Simulation summary

At the AM05 level, In2GaAl2As5 (R3m) (remark: doubtful: it includes the strain energy of another functional's geometry) shows a formation energy of -0.31 eV/atom. According to DFT (PBE), a neutral Co vacancy in RhCoAl2 (P4/mmm) (32-atom cell) has a density of states within about 0.4 eV of the Fermi level of 0.349 states/eV per atom, a spin polarisation near the Fermi level of 0.69 %, a net spin moment of the cell of 0.195 μB and a largest spin moment on one atom of 0.053 μB. At the DFT (PBEsol) level, a neutral Ga-on-P antisite (site 5 of 5) in Ga4Al2P5As (Pmm2) (48-atom cell, from the pure elements) (remark: doubtful) shows a formation energy of 3.02 eV. According to DFT (PBE), the (101) face of BiNa (No. 123) (16.9 Å thick film) (remark: doubtful) has a density of states within about 0.2 eV of the Fermi level of 0.384 states/eV per atom. At the DFT (PBEsol) level, the (111) face of Al3Co (No. 221) (8.7 Å thick film) shows a surface energy of 1.00 J/m2. According to DFT (PBE), the (11-20) face of In2PSbSr (No. 186) (8.8 Å thick film) has an electron affinity of 3.42 eV. According to DFT (PBEsol), the (11-20) face of MoN2W (No. 156) (4.4 Å thick film) has a work function of 3.71 eV. According to DFT (r2SCAN), MoW (No. 65) has a volume of 15.8 Å³/atom. At the DFT (PBE) level, a slab cut parallel to the (110) plane of tungsten (approximately 13 Å thick) shows a work function of 4.84 eV. At the DFT (PBE) level, Pd substituting for Cu in RbCuHfN2 (P-4m2) (1 in 6) shows a lattice constant a of 3.801 Å, a lattice constant c of 6.647 Å, a mean distance from the doped site to its 4 nearest neighbours of 2.263 Å and a change in volume per atom of 1.952 %. According to DFT (PBEsol), the neutral Ni self-interstitial in Ga16Ni7Ti6 (No. 225) (29-atom supercell) has a largest shift of a host atom of 0.314 Å. According to optB86b-vdW, BiSSbTe2 (No. 160) has an electron effective mass of 0.22 m_e.